r²SCAN predicts that tetragonal MgHf2 [#139] has an electrons per atom (filled shells, Hf 5d) of 3.2 and a band centre from the Fermi level (filled shells, Hf 5d) of -1.70 eV. r²SCAN predicts that monoclinic Sr8AuIn2 [#12] has an electrons per atom (filled shells, Au 5d) of 9.9, a band centre from the Fermi level (filled shells, Au 5d) of -4.34 eV, an electrons per atom (filled shells, In 5s) of 1.7, a band centre from the Fermi level (filled shells, In 5s) of -5.01 eV, an electrons per atom (filled shells, In 5p) of 3.8 and a band centre from the Fermi level (filled shells, In 5p) of -0.88 eV. r2SCAN+U predicts that tetragonal Sr2FeSnO6 [#123] has an electrons per atom (filled shells, Fe 3d) of 5.6, a band centre from the Fermi level (filled shells, Fe 3d) of -6.16 eV, an electrons per atom (filled shells, Sn 5s) of 0.5, a band centre from the Fermi level (filled shells, Sn 5s) of -7.64 eV, an electrons per atom (filled shells, Sn 5p) of 0.9 and a band centre from the Fermi level (filled shells, Sn 5p) of -4.82 eV. r2SCAN+rVV10 predicts that rhombohedral CsLiGa2I8 [#148] has an electrons per atom (filled shells, Cs 5p) of 6.0, a band centre from the valence band top (filled shells, Cs 5p) of -7.32 eV, an electrons per atom (filled shells, Ga 4s) of 1.1, a band centre from the valence band top (filled shells, Ga 4s) of -6.74 eV, an electrons per atom (filled shells, Ga 4p) of 1.8 and an electrons per atom (filled shells, I 5p) of 5.3. r²SCAN gives SrLaSn2 [Pmc21] an electrons per atom (filled shells, Sn 5p) of 3.1 and a band centre from the Fermi level (filled shells, Sn 5p) of -2.13 eV. r²SCAN gives tri-alpha-PbO2-type ZnTa2O6 an electrons per atom (filled shells, Zn 3d) of 9.9, a band centre from the valence band top (filled shells, Zn 3d) of -4.02 eV, an electrons per atom (filled shells, Ta 5d) of 2.3, a band centre from the valence band top (filled shells, Ta 5d) of -3.93 eV, an electrons per atom (filled shells, O 2p) of 5.0 and a band centre from the valence band top (filled shells, O 2p) of -2.58 eV. r²SCAN gives orthorhombic YFeNi [#74] an electrons per atom (filled shells, Y 4d) of 2.4, a band centre from the Fermi level (filled shells, Y 4d) of -2.40 eV, an electrons per atom (filled shells, Fe 3d) of 6.7, a band centre from the Fermi level (filled shells, Fe 3d) of -2.72 eV, an electrons per atom (filled shells, Ni 3d) of 8.8 and a band centre from the Fermi level (filled shells, Ni 3d) of -2.31 eV. r2SCAN+rVV10 predicts that monoclinic Ba3CaPd2 [#12] has an electrons per atom (filled shells, Ba 5p) of 6.0, a band centre from the Fermi level (filled shells, Ba 5p) of -14.20 eV, an electrons per atom (filled shells, Pd 4d) of 9.7 and a band centre from the Fermi level (filled shells, Pd 4d) of -3.01 eV. r²SCAN gives YB6 [Pm-3m] an electrons per atom (filled shells, Y 4d) of 1.6, a band centre from the Fermi level (filled shells, Y 4d) of -4.60 eV, an electrons per atom (filled shells, B 2p) of 2.5 and a band centre from the Fermi level (filled shells, B 2p) of -6.28 eV. r²SCAN predicts that orthorhombic Mg2ZnSnF8 [#65] has an electrons per atom (filled shells, Zn 3d) of 10, a band centre from the valence band top (filled shells, Zn 3d) of -5.11 eV, an electrons per atom (filled shells, Sn 5s) of 1.9, a band centre from the valence band top (filled shells, Sn 5s) of -3.26 eV, an electrons per atom (filled shells, Sn 5p) of 0.7 and a band centre from the valence band top (filled shells, Sn 5p) of -5.53 eV. r²SCAN gives monoclinic Ca2AgWO6 [#14] an electrons per atom (filled shells, Ag 4d) of 9.4, a band centre from the valence band top (filled shells, Ag 4d) of -3.16 eV, an electrons per atom (filled shells, W 5d) of 3.1, a band centre from the valence band top (filled shells, W 5d) of -4.83 eV, an electrons per atom (filled shells, O 2p) of 5.0 and a band centre from the valence band top (filled shells, O 2p) of -2.86 eV. r²SCAN predicts that ZrNbO4 [P21/c] has an electrons per atom (filled shells, Zr 4d) of 1.7, a band centre from the Fermi level (filled shells, Zr 4d) of -6.34 eV, an electrons per atom (filled shells, Nb 4d) of 2.7, a band centre from the Fermi level (filled shells, Nb 4d) of -5.08 eV, an electrons per atom (filled shells, O 2p) of 4.9 and a band centre from the Fermi level (filled shells, O 2p) of -5.47 eV. r²SCAN predicts that tetragonal ScW2Al4 [#139] has an electrons per atom (filled shells, Sc 3d) of 1.9, a band centre from the Fermi level (filled shells, Sc 3d) of -1.96 eV, an electrons per atom (filled shells, W 5d) of 5.2, a band centre from the Fermi level (filled shells, W 5d) of -2.56 eV, an electrons per atom (filled shells, Al 3p) of 2.3 and a band centre from the Fermi level (filled shells, Al 3p) of -3.61 eV. r²SCAN predicts that tetragonal LaCuGa3 [#107] has an electrons per atom (filled shells, Ga 4s) of 1.1, a band centre from the Fermi level (filled shells, Ga 4s) of -6.39 eV, an electrons per atom (filled shells, Ga 4p) of 2.1 and a band centre from the Fermi level (filled shells, Ga 4p) of -3.07 eV. r²SCAN gives monoclinic InMo2O7F [#13] an electrons per atom (filled shells, O 2p) of 4.7, a band centre from the valence band top (filled shells, O 2p) of -2.25 eV, an electrons per atom (filled shells, F 2p) of 5.5 and a band centre from the valence band top (filled shells, F 2p) of -2.95 eV. r²SCAN predicts that monoclinic RbYSiO4 [#11] has an electrons per atom (filled shells, Rb 4p) of 6.0, a band centre from the valence band top (filled shells, Rb 4p) of -8.80 eV, an electrons per atom (filled shells, Y 4d) of 1.2, a band centre from the valence band top (filled shells, Y 4d) of -2.48 eV, an electrons per atom (filled shells, Si 3p) of 0.9 and a band centre from the valence band top (filled shells, Si 3p) of -3.49 eV. r²SCAN gives orthorhombic BaCuF4 [#36] an electrons per atom (filled shells, Ba 5p) of 6.0, a band centre from the valence band top (filled shells, Ba 5p) of -11.01 eV, an electrons per atom (filled shells, Cu 3d) of 9.1, a band centre from the valence band top (filled shells, Cu 3d) of -2.24 eV, an electrons per atom (filled shells, F 2p) of 5.8 and a band centre from the valence band top (filled shells, F 2p) of -4.04 eV. r²SCAN gives monoclinic CdGeO3 [#15] an electrons per atom (filled shells, Cd 4d) of 9.9, a band centre from the valence band top (filled shells, Cd 4d) of -6.00 eV, an electrons per atom (filled shells, Ge 4s) of 0.5, a band centre from the valence band top (filled shells, Ge 4s) of -7.36 eV, an electrons per atom (filled shells, Ge 4p) of 1.0 and a band centre from the valence band top (filled shells, Ge 4p) of -4.15 eV. r2SCAN+U+rVV10 predicts that triclinic CuCdCl4·4H2O [#2] has an electrons per atom (filled shells, Cu 3d) of 9.2, a band centre from the valence band top (filled shells, Cu 3d) of -3.30 eV, an electrons per atom (filled shells, Cd 4d) of 10, a band centre from the valence band top (filled shells, Cd 4d) of -6.53 eV, an electrons per atom (filled shells, O 2p) of 5.0 and a band centre from the valence band top (filled shells, O 2p) of -4.43 eV. r2SCAN+U gives rhombohedral Ni3FeSn2(PO4)6 [#146] an electrons per atom (filled shells, Ni 3d) of 8.1, a band centre from the Fermi level (filled shells, Ni 3d) of -2.54 eV, an electrons per atom (filled shells, Fe 3d) of 5.6, a band centre from the Fermi level (filled shells, Fe 3d) of -5.99 eV, an electrons per atom (filled shells, Sn 5s) of 0.7 and a band centre from the Fermi level (filled shells, Sn 5s) of -8.44 eV. r²SCAN gives tetragonal TlPO3 [#114] an electrons per atom (filled shells, O 2p) of 5.0 and a band centre from the valence band top (filled shells, O 2p) of -3.46 eV. r2SCAN+rVV10 gives monoclinic N2TeSe2 [#12] an electrons per atom (filled shells, Se 4p) of 4.3 and a band centre from the valence band top (filled shells, Se 4p) of -2.26 eV. r2SCAN+U gives MgMn2(PO4)2F2 [P1] an electrons per atom (filled shells, F 2p) of 5.7 and a band centre from the valence band top (filled shells, F 2p) of -4.60 eV. r2SCAN+rVV10 predicts that tetragonal Ca2La4Sb3N2 [#139] has an electrons per atom (filled shells, La 5d) of 1.8, a band centre from the Fermi level (filled shells, La 5d) of -2.64 eV, an electrons per atom (filled shells, La 4f) of 0.2, a band centre from the Fermi level (filled shells, La 4f) of -2.05 eV, an electrons per atom (filled shells, Sb 5s) of 1.6 and a band centre from the Fermi level (filled shells, Sb 5s) of -9.03 eV. r²SCAN gives trigonal Cu2MgS2 [#164] an electrons per atom (filled shells, Cu 3d) of 9.8, a band centre from the valence band top (filled shells, Cu 3d) of -2.05 eV, an electrons per atom (filled shells, S 3p) of 5.2 and a band centre from the valence band top (filled shells, S 3p) of -4.29 eV. r²SCAN predicts that hexagonal Ti6MnGa2 [#189] has an electrons per atom (filled shells, Ti 3d) of 2.9, a band centre from the Fermi level (filled shells, Ti 3d) of -1.32 eV, an electrons per atom (filled shells, Mn 3d) of 5.8, a band centre from the Fermi level (filled shells, Mn 3d) of -2.33 eV, an electrons per atom (filled shells, Ga 4s) of 1.2 and a band centre from the Fermi level (filled shells, Ga 4s) of -6.51 eV. r²SCAN predicts that orthorhombic NbAsO4 [#33] has an electrons per atom (filled shells, Nb 4d) of 2.5, a band centre from the valence band top (filled shells, Nb 4d) of -3.67 eV, an electrons per atom (filled shells, As 4s) of 1.5, a band centre from the valence band top (filled shells, As 4s) of -7.01 eV, an electrons per atom (filled shells, As 4p) of 1.6 and a band centre from the valence band top (filled shells, As 4p) of -4.03 eV. r²SCAN predicts that orthorhombic Rb2ZnSn [#63] has an electrons per atom (filled shells, Sn 5p) of 4.0 and a band centre from the valence band top (filled shells, Sn 5p) of -1.14 eV. r2SCAN+U gives monoclinic LuWO4 [#13] an electrons per atom (filled shells, Lu 5d) of 1.1, a band centre from the valence band top (filled shells, Lu 5d) of -5.40 eV, an electrons per atom (filled shells, Lu 4f) of 14, a band centre from the valence band top (filled shells, Lu 4f) of -3.85 eV, an electrons per atom (filled shells, W 5d) of 3.3 and a band centre from the valence band top (filled shells, W 5d) of -5.47 eV. r²SCAN predicts that LaNiPdSb2 [P4/nmm] has an electrons per atom (filled shells, Pd 4d) of 9.4, a band centre from the Fermi level (filled shells, Pd 4d) of -3.21 eV, an electrons per atom (filled shells, Sb 5s) of 1.6, a band centre from the Fermi level (filled shells, Sb 5s) of -9.97 eV, an electrons per atom (filled shells, Sb 5p) of 3.5 and a band centre from the Fermi level (filled shells, Sb 5p) of -3.63 eV. r2SCAN+rVV10 predicts that triclinic C13H16N2O3 [#2] has an electrons per atom (filled shells, N 2p) of 3.6 and a band centre from the valence band top (filled shells, N 2p) of -6.14 eV. r²SCAN predicts that GdFeSb3 [Pbcm] has an electrons per atom (filled shells, Gd 5d) of 2.2, a band centre from the Fermi level (filled shells, Gd 5d) of -2.84 eV, an electrons per atom (filled shells, Gd 4f) of 7.1, a band centre from the Fermi level (filled shells, Gd 4f) of -5.70 eV, an electrons per atom (filled shells, Fe 3d) of 6.8 and a band centre from the Fermi level (filled shells, Fe 3d) of -2.66 eV.